Simulation summary

## Si32P4O74 model of phosphosilicate glass with one phosphorus atom per eight silicon atoms, reaction P-O + HBr → P-Br + H-O of one molecule with one P-O bond, in the product formed at one bond taken as typical, 1.55 Å long, attacked P 4-fold coordinated by O, leaving O attached to 1 P and 1 Si at 152° from the bond
r²SCAN+rVV10 results
remark: the glass is a bond-switching model
Bader charge of the attacked P: 3.36 e
Bader charge of the leaving O: -1.51 e
Bader charge of the molecule's Br: -0.36 e
Bader charge of the transferred H: 0.68 e

## borophosphosilicate glass (Si28B6P4O75, B:P:Si = 3:2:14), reaction P=O + H2 → P(H)-OH of one molecule with one P=O bond, at one 1.46 Å bond picked as typical, with the attacked P bonded to 4 O, and the double bond's O to 1 P, before the molecule comes
r²SCAN+rVV10 results
remark: the glass is a bond-switching model
Bader charge of the attacked P: 3.76 e
Bader charge of the double bond's O: -1.46 e